{"compound": "NiCoSi", "space_group": "P4/nmm, No. 129", "method": "mBEEF", "theoretical E_gap [eV]": 0.00}
{"compound": "chalcopyrite CdSnP2", "system": "under biaxial strain of -1% in the (100) plane", "method": "B3PW91", "theoretical E_gap [eV]": 1.50, "experiment": "unstrained CdSnP2 (I-42d): band gap 1.2 eV"}
{"compound": "Ni2CoAl4", "space_group": "R-3m, No. 166", "method": "r²SCAN", "theoretical E_gap [eV]": 0.00}
{"compound": "Hg3Se2Te", "space_group": "P31m, No. 157", "method": "N12", "theoretical E_gap [eV]": 0.00}